Computed values

Formula & Symmetry & Functional & Remark & Magnetic moment [μB/atom] \\
\hline
Y3Pt2 & R-3 & r2SCAN+rVV10 & the magnetic order is undecided & 0.05 \\